Calculated properties

Calculations on the (0 1 0) face of Ga5P4Sb [#8] (7.9 Å thin film) with HSE12 yield a conduction band minimum below the vacuum level of 3.75 eV.
With GGA-PBEsol, we obtain for the (10-10) surface of SrCa2O3 [P-3m1] (6.0 Å film) a conduction band minimum below the vacuum level of 1.29 eV.
With HSE, we obtain for the (10-10) face of calcium lead bromide Ca2PbBr6 [#162] (18.9 Å thin film) a conduction band minimum below the vacuum level of 2.41 eV.
Calculations on the (100) surface of In2Ga3AsSb4 [Imm2] (8.7 Å film) with r²SCAN yield a conduction band minimum below the vacuum level of 3.90 eV.